Relaxed structures from a DFT study of interstitial Cl near the interface of amorphous Al2O3 on amorphous InGa3Zn2O8

They can include metastable forms and reference structures, such as a clean host or a free molecule. Learned potentials proposed many of the starting structures, and made any amorphous part.

A periodic cell (Al104ClGa60In20O316Zn40, charge +1), relaxed in HSE06:
541
Lattice="11 11 0 -11 11 0 0 0 25.3497" pbc="T T T"
Ga -2.628 14.522 0.037
Ga -2.645 3.904 0.206
O -3.192 9.314 0.197
In 2.524 3.894 0.337
O 7.926 9.315 0.262
O 0.297 9.918 0.283
O 0.338 20.954 0.292
O -0.703 14.356 0.413
In 2.508 14.928 0.369
Zn -3.87 11.136 0.505
O -5.406 7.153 0.678
Zn 7.591 11.273 0.709
Zn -7.364 11.789 0.668
Zn 3.504 11.768 0.689
O 5.914 7.08 0.89
Ga -1.455 9.061 0.935
Ga -5.421 16.117 0.88
O 3.73 5.458 1.02
Ga 3.301 7.267 0.978
Ga 5.523 16.21 0.958
Ga 3.504 18.36 0.997
Ga -1.369 20.088 1.027
O -2.11 5.483 1.109
O -5.428 14.108 1.091
In -0.089 6.16 1.215
O 1.456 7.69 1.159
O 5.74 14.193 1.197
O 3.668 16.472 1.178
Cl -2.264 16.721 1.163
O 1.613 18.837 1.261
In 0.198 17.287 1.471
O -1.986 2.853 1.579
Zn -0.02 2.91 1.641
O -8.13 13.339 1.644
O 0.352 1.021 1.714
O -7.601 10.214 1.739
O 0.11 12.131 1.676
O 2.873 13.386 1.699
O 3.257 10.192 1.758
Zn 1.454 9.64 1.875
Zn -9.468 9.926 1.867
O -2.814 14.028 1.869
O -1.997 10.409 2.169
O 9 10.578 2.182
O -4.624 11.43 2.237
O 6.287 11.388 2.158
O -1.109 7.744 2.333
O 0.695 4.529 2.371
Zn -0.577 13.914 2.352
Ga -4.59 13.237 2.482
O -0.992 18.895 2.489
O 3.991 7.795 2.619
Ga 6.042 13.12 2.612
O 0.505 15.544 2.62
O -4.991 5.528 2.783
Zn -2.697 6.39 2.773
O -6.986 7.889 2.752
O -4.949 16.34 2.772
Ga 5.737 7.227 2.936
O -3.711 8.009 3.117
Ga -0.708 11.284 3.119
Ga 10.306 11.471 3.136
O 7.279 8.124 3.246
Zn -2.254 3.651 3.276
Ga -5.338 7.307 3.33
Zn -3.124 15.388 3.263
Ga -8.04 13.105 3.441
Ga -7.056 9.952 3.459
In -3.654 10.028 3.481
Ga 3.846 10.018 3.466
In 7.26 10.14 3.521
Ga 2.783 13.114 3.489
O 0.418 9.812 3.57
O 0.511 21.033 3.634
O -6.251 13.603 3.773
O 1.049 6.774 3.915
O 7.286 13.456 3.926
O 4.644 13.566 3.86
Zn -6.241 15.582 3.947
Zn 4.797 15.598 3.908
O 1.108 17.845 3.948
Ga -0.25 8.05 3.956
Ga 0.011 19.288 3.996
Ga 1.287 4.865 4.088
O -7.999 11.443 4.139
O 2.795 11.445 4.137
O -0.92 12.858 4.147
Zn -2.386 18.147 4.114
Zn 2.948 7.17 4.235
O -3.794 13.573 4.154
Ga 1.299 15.921 4.215
O -0.99 1.927 4.271
O -2.282 5.226 4.301
Zn 2.973 18.187 4.348
O -5.501 9.792 4.42
O 5.397 9.959 4.417
O 1.816 2.985 4.552
O 3.12 5.236 4.675
O 1.747 14.013 4.673
O 3.154 16.231 4.717
O -2.394 16.377 4.672
O 2.982 8.985 4.929
O -2.289 10.75 4.934
O 5.109 7.277 4.969
O -7.98 9.006 5.021
O 8.66 10.745 4.975
O -5.872 7.24 5.148
Zn 1.592 10.348 5.123
Zn -9.247 10.514 5.182
Ga -2.595 12.607 5.185
Ga 8.324 12.58 5.224
Ga -5.39 13.48 5.47
O -1.097 19.04 5.459
O -0.944 8.029 5.628
Ga 5.481 13.485 5.565
O 5.931 15.284 5.617
O -5.105 15.322 5.679
O 0.572 4.716 5.834
Zn -0.201 13.936 5.83
Zn -0.266 2.952 5.886
Ga 4.638 8.88 5.887
O 0.57 15.767 5.935
Ga -6.332 8.897 5.981
O 6.666 12.215 6.134
In -3.163 5 6.205
O -4.223 12.232 6.237
Zn 4.827 5.976 6.321
Zn 4.838 16.869 6.423
O -2.218 2.89 6.513
In 2.523 3.838 6.474
O -2.073 13.841 6.516
In -3.253 15.917 6.548
Zn -0.212 6.344 6.604
In 2.463 14.879 6.617
In -1.849 9.591 6.691
In 9.159 9.647 6.719
O 0.585 10.302 6.709
O -6.861 13.435 6.684
Zn -0.25 17.357 6.704
O 0.617 21.303 6.681
O 4.077 13.474 6.767
O -6.406 10.478 7.011
O 4.538 10.467 6.96
O -3.879 9.179 7.216
O 7.135 9.234 7.229
Ga 6.296 10.847 7.347
O 0.998 2.482 7.448
Ga -4.63 10.838 7.389
O 1.389 18.113 7.428
O -1.788 5.74 7.469
O 1.344 7.079 7.522
O 0.989 13.478 7.49
O -1.791 16.846 7.625
O -4.729 17.145 7.635
O 3.686 5.117 7.686
O -4.665 6.027 7.663
O 4.224 8.084 7.72
O -6.749 8.08 7.78
Ga 0.865 8.767 7.809
Zn -9.502 11.609 7.833
Zn 1.505 11.602 7.798
O 3.669 16.118 7.774
Ga 0.927 19.789 7.795
O -2.113 11.224 8.117
O 8.958 11.295 8.12
Ga -6.496 12.934 8.401
In -2.94 13.158 8.422
O -0.847 19.767 8.381
O -0.876 8.854 8.488
Ga 4.471 12.933 8.472
In 8.061 13.231 8.482
Ga 3.865 9.803 8.621
Zn 2.922 6.723 8.682
Ga -7.09 9.82 8.678
O 6.153 12.168 8.701
O -3.873 15.016 8.678
Zn 2.928 17.742 8.703
In -4.792 7.836 8.786
In 6.176 7.881 8.792
O -4.85 12.141 8.758
Ga -5.621 15.874 8.821
O -8.923 9.585 8.922
O 2.049 9.563 8.916
O -7.803 11.777 8.899
O 3.174 11.753 8.9
Ga 5.469 15.849 8.96
O -3.86 4 9.077
Ga 0.402 2.78 9.216
Zn -2.201 5.148 9.238
Ga 0.361 13.74 9.249
Zn -2.137 16.071 9.329
O -1.329 3.228 9.52
O -1.383 14.194 9.537
O 5.458 9.72 9.625
O -6.46 14.319 9.623
O 0.309 0.912 9.727
O -5.501 9.676 9.668
O 0.266 11.882 9.733
O 4.507 14.311 9.674
O 1.656 3.974 9.838
Ga -1.385 10.923 9.821
Ga 9.632 11.01 9.843
O 1.612 14.967 9.841
Ga -1.505 18.901 9.848
O 4.847 6.314 9.93
Ga -1.473 7.907 9.934
O -6.12 6.313 9.978
O -3.19 7.297 9.976
O -3.227 18.36 9.987
O -0.89 6.239 10.362
Zn -8.996 11.118 10.406
Zn 1.961 11.076 10.389
O -0.941 17.263 10.44
Zn -4.702 11.229 10.6
Zn 6.294 11.253 10.565
O -2.768 11.98 10.593
O 8.224 12.035 10.585
O 2.117 17.954 10.608
O 2.166 6.939 10.662
Ga 3.134 3.351 10.81
Ga 3.09 14.36 10.836
O -1.177 20.476 10.925
O -1.181 9.463 11.015
In 0.791 5.432 11.177
In 0.771 16.433 11.168
O -7.996 9.821 11.374
O 2.983 9.817 11.377
O -8.521 12.79 11.567
O 2.45 12.78 11.551
In -1.851 2.632 11.66
Ga 4.417 6.38 11.735
In -1.862 13.547 11.693
Zn -3.157 17.328 11.738
Zn -3.155 6.327 11.757
Ga 4.453 17.373 11.778
Ga 2.212 8.299 11.944
Ga 2.217 19.297 11.903
O -0.012 3.577 11.981
O 3.575 4.672 12.032
O -0.037 14.537 11.972
O 3.55 15.683 12.047
O -5.673 12.013 12.098
O 5.332 12.031 12.069
O -2.812 15.438 12.117
O -2.791 4.469 12.158
O -4.915 6.918 12.426
O 6.065 6.907 12.393
Zn -7.299 11.134 12.61
Zn 3.712 11.142 12.568
O -0.688 1.141 12.815
Ga 1.103 1.572 12.84
Ga 1.104 12.553 12.849
Ga -1.143 20.079 12.771
Ga -1.134 9.094 12.873
O -0.678 12.089 12.864
O -2.517 18.857 12.94
O 3.511 7.467 13.002
O -2.495 7.845 12.982
O 0.644 8.331 13.031
O 3.488 18.456 12.992
O 0.631 19.308 12.969
O 0.64 5.658 13.298
O 0.651 16.62 13.27
Ga -4.801 12.853 13.436
Ga 6.19 12.873 13.416
Ga 6.721 8.24 13.522
O -9.039 11.077 13.546
Ga -4.252 8.242 13.566
O 2.006 11.09 13.55
O -2.956 13.105 13.627
O 8.032 13.121 13.622
Al 0.064 4.071 13.7
O -4.993 14.663 13.694
O 5.991 14.679 13.675
Al 0.054 15.042 13.684
Al -3.177 4.094 13.84
Zn 4.136 4.156 13.77
O -4.434 10.033 13.809
O 6.54 10.03 13.774
Al -3.171 15.088 13.823
Zn 4.114 15.148 13.783
O 1.291 2.875 14.086
O 1.291 13.866 14.09
Al 0.716 18.037 14.246
Al 0.717 7.057 14.306
O 9.708 10.041 14.334
O -1.277 10.021 14.456
O -1.449 4.039 14.6
Ga -1.541 11.938 14.609
Ga 9.441 11.967 14.556
O -1.449 15.035 14.595
O -3.496 5.602 14.802
Al -7.262 7.489 14.847
Al 3.761 7.494 14.839
O -3.486 16.6 14.792
O 4.233 5.706 15.036
O 4.21 16.701 15.035
O -5.22 7.606 15.102
O 5.801 7.611 15.097
O -7.645 9.295 15.089
O 3.393 9.3 15.099
O -5.467 12.357 15.135
O 5.523 12.362 15.119
Al -9.01 10.466 15.183
Al 2.036 10.477 15.175
O 2.114 6.783 15.284
Al -4.511 10.837 15.345
Al 6.485 10.841 15.307
O 2.083 17.77 15.266
O -0.678 18.273 15.256
O -0.655 7.28 15.353
O 3.322 3.432 15.497
O 3.302 14.428 15.516
Al -5.114 5.784 15.633
Al -5.096 16.787 15.635
Al -2.221 6.492 15.745
Al -2.217 17.484 15.742
Al -1.054 19.994 15.785
O -0.459 1.905 15.877
Al 1.455 2.518 15.854
Al 2.586 5.121 15.892
O -2.914 11.367 15.925
O 8.087 11.354 15.896
O -0.438 12.908 15.901
Al 1.458 13.51 15.867
Al 2.555 16.117 15.896
Al -1.026 8.993 15.966
O 0.707 9.658 16.048
O -8.721 11.962 16.045
O 0.886 4.284 16.133
O -2.715 8.214 16.096
O 2.313 11.965 16.067
O 0.854 15.271 16.148
O -2.688 19.228 16.085
O 0.626 20.654 16.057
Al -6.183 13.7 16.169
Al 4.806 13.693 16.177
Al -1.147 3.561 16.394
Al -1.106 14.58 16.409
O -5.255 9.794 16.529
O 5.772 9.808 16.516
O -5.137 15.123 16.499
O 5.847 15.116 16.481
Al -4.39 8.206 16.739
Al 6.633 8.225 16.728
Al -6.926 9.357 16.734
Al 4.108 9.362 16.735
O -1.97 5.17 16.93
O 8.143 13.852 16.941
O -1.941 16.183 16.94
O -6.926 7.64 16.976
O 4.112 7.653 17.012
O -2.822 13.868 16.95
O -4.267 6.364 17.177
O -4.227 17.38 17.168
Al -3.628 4.401 17.357
Al -3.601 15.406 17.36
Al -2.941 12.213 17.485
Al 8.047 12.191 17.471
O 2.712 5.313 17.632
O -8.121 10.175 17.606
O 2.951 10.197 17.645
O -6.647 12.914 17.635
O 2.685 16.309 17.632
O 4.387 12.936 17.673
O 1.602 2.526 17.808
Al 1.199 9.622 17.779
O 1.613 13.526 17.831
Al 1.122 20.595 17.81
Al -8.287 12.001 17.911
Al 2.758 12.023 17.936
Al 2.942 6.989 18.149
O -0.736 9.114 18.093
Al 2.936 17.981 18.145
O -0.637 3.453 18.212
Al 1.241 4.345 18.207
O 1.475 7.957 18.229
O -4.379 11.61 18.321
O 6.622 11.604 18.348
O -0.623 14.465 18.27
Al 1.245 15.346 18.262
O 1.469 18.932 18.252
O -0.703 20.1 18.269
O -4.086 8.517 18.464
O 6.933 8.548 18.455
O -1.543 11.824 18.499
O 9.425 11.797 18.503
Al -0.013 1.799 18.559
O 0.187 5.731 18.562
O -10.046 11.204 18.608
O 0.979 11.193 18.625
Al 0.019 12.81 18.6
O 0.192 16.728 18.662
Al -3.667 6.818 18.925
Al -3.673 17.849 18.923
Al -1.454 5.05 18.953
Al -0.166 7.426 18.951
Al -1.454 16.06 19.012
Al -0.178 18.439 19.019
O -3.409 4.762 19.075
O -1.925 6.859 19.087
O -3.416 15.742 19.09
O -1.942 17.845 19.125
Al -5.821 12.505 19.161
Al 5.218 12.543 19.218
Al -1.436 10.25 19.336
Al -4.545 10.037 19.377
Al 6.467 10.061 19.391
Al 9.521 10.248 19.406
O -6.22 9.338 19.593
O -7.53 11.885 19.64
O 4.831 9.345 19.696
O 3.488 11.919 19.68
O 3.593 17.794 19.747
O 3.518 6.834 19.788
O 1.929 4.258 20.012
O 6.017 6.437 20.044
O 1.968 15.248 20.036
O -4.938 6.422 20.093
O -5.035 13.89 20.082
O 6.055 13.889 20.13
O -2.941 10.068 20.196
O 0.513 1.886 20.271
O 8.019 10.043 20.276
O 0.562 12.885 20.317
Al -9.969 11.148 20.498
Al 1.1 11.127 20.503
Al -4.843 15.694 20.451
Al 6.235 15.68 20.506
Al -6.016 7.817 20.589
O -8.866 9.725 20.589
O 2.227 9.716 20.622
Al -7.183 10.411 20.647
O -5.222 11.417 20.59
O 5.779 11.453 20.648
O -1.148 4.697 20.683
O 0.283 7.477 20.669
Al 4.989 7.819 20.658
Al 3.894 10.48 20.713
O 0.24 18.477 20.744
Al 2.982 5.49 20.766
O -0.459 10.304 20.771
O -1.191 15.744 20.788
Al 3.051 16.479 20.761
O -0.517 21.353 20.838
Al 1.369 3.052 21.188
Al 1.423 14.06 21.249
O 4.425 4.626 21.356
Al -4.435 12.783 21.394
O 4.461 15.574 21.358
Al 0.129 5.81 21.528
Al 1.841 8.111 21.532
O -4.68 8.593 21.539
Al 6.635 12.807 21.49
Al 0.217 16.801 21.577
Al 1.798 19.149 21.555
O 6.333 8.508 21.683
Al -3.288 9.504 21.836
O -2.733 13.176 21.845
O 1.884 6.224 21.921
O 3.7 8.13 21.934
O -7.313 8.254 21.851
Al 7.686 9.514 21.941
O -3.813 15.809 21.948
O 1.978 17.291 21.882
O -3.73 4.839 22.016
O 8.318 13.301 21.977
Al -2.243 14.943 21.953
Al -2.061 4.151 22.126
O -8.245 13.426 22.151
O 2.794 13.414 22.221
O 1.115 11.333 22.3
O -9.916 11.389 22.297
O 0.507 3.98 22.375
O -7.021 10.93 22.449
O 0.649 15.085 22.411
Al -0.273 10.123 22.574
O 3.991 10.891 22.551
Al -6.816 14.362 22.563
Al 4.21 14.384 22.643
Al -0.292 21.178 22.63
O -1.813 9.003 22.675
O -1.084 6.009 22.807
O -3.826 10.984 22.837
O -5.332 13.405 22.783
O -1.801 20.033 22.763
O 7.174 11.05 22.898
O 5.699 13.453 22.854
O 0.9 8.778 23.035
Al -8.439 11.841 23.013
Al 2.557 11.837 23.066
O -0.67 17.108 23.093
O 0.904 19.834 23.08
Al -4.362 5.72 23.418
O -5.922 6.369 23.384
Al -6.742 7.868 23.444
Al -5.564 10.725 23.438
Al -2.518 12.182 23.352
Al -4.284 16.7 23.426
Al -1.677 7.446 23.535
Al 4.339 7.897 23.526
Al 8.501 12.327 23.474
O 5.176 6.4 23.623
Al 5.455 10.767 23.595
Al -1.539 18.499 23.644
O -1.817 14.883 23.658
O -1.005 11.399 23.824
O -1.695 3.748 23.921
O 10.019 11.48 23.893
Al -0.112 15.478 23.95
Al 0.065 4.008 24.036
O -3.353 7.07 23.988
O -3.236 18.039 23.984
O -5.565 9.094 24.103
O 5.509 9.101 24.238
O -6.959 14.419 24.314
O 4.083 14.498 24.404
O 2.966 18.99 24.633
O 2.969 8.032 24.653
O -8.802 11.624 24.686
O 2.038 11.821 24.723
Al -5.294 13.602 24.674
O -4.318 15.429 24.734
O -4.328 4.553 24.816
Al 1.099 8.389 24.772
O -3.37 12.845 24.77
Al 5.742 13.586 24.763
Al 1.163 19.433 24.833
O -5.718 11.783 24.872
O 5.1 11.877 24.916
O 7.558 12.885 24.877
O 0.239 13.702 24.886
O 0.564 2.633 25.035
O 0.957 5.176 25.001
O -0.701 7.736 24.994
Al -4.372 8.128 25
Al 6.757 8.102 25.067
O 1.016 16.23 25.134
O -0.604 18.765 25.134
Al 0.46 0.792 25.194
Al 0.31 11.79 25.243
